Formula, Symmetry, Method, Remark, "E_mix (ref. AgGa2AsSe2 and AgGa2AsS2, both I-4m2) [meV/atom]"
ordered AgGa2AsSe1.5S0.5, C2, WC, doubtful: it includes the strain energy of another functional's geometry, -0.728